DFT results

Formula, Space group, System, Theory, Result
Ga3AlAs4, I-42m, +3% uniaxial strain along [100], rev-vdW-DF2, harmonic average of the effective mass of holes over crystal directions 0.084 mₑ
geversite (PtSb2), -, -, MACE-MPA-0 (machine-learned potential), bulk modulus 93 GPa
Mg2Cd2Te3Se, C2, -1% biaxial strain in the (001) plane, GGA-PBEsol, longest Se bond length in the first coordination shell 2.663 Å; εzz (z normal to the (001) plane) 1.190 %
GaN6Sc5, Amm2, biaxially strained by -0.5% in the (001) plane, GLLB-SC, calculated band gap 2.31 eV
Ag4InBi, R3, -, PET-OMat-S (machine-learned potential), modulus of rigidity (Hill average) 20.81 GPa; aggregate Young's modulus Y (VRH) 56.07 GPa; elastic stiffness constant C11 91.57 GPa; elastic stiffness constant C12 47.65 GPa; elastic stiffness constant C13 44.36 GPa; elastic stiffness constant C33 95.32 GPa
RbTe2Tl, P63/mmc, -, r2SCAN+SOC, cell volume per atom 37.9 Å³ per atom
ordered Ga0.5Al0.5Sb, P-4m2, -, revTPSS, calculated band gap 0.52 eV
N8Nb7Zr, Pmmm, -, PET-OMAD-S (machine-learned potential), bulk modulus 313 GPa
Nb2CuAl, Pmmm, +1% biaxial strain in the (001) plane, BLYP, density of states within about 0.2 eV of the Fermi energy 0.714 states/eV per atom
O4TiV, Cmmm, -, HSE06, maximum local spin moment 0.793 Bohr magnetons
C2NbSi, P3m1, "P3m1 configuration, 38% heteroatomic pairs", PET-MAD-S 1.6 (machine-learned potential), bulk modulus 197 GPa
BGa2InN4, P3m1, under 12 GPa pressure, GW (G0W0 from PBEsol), calculated minimum direct band gap 1.978 eV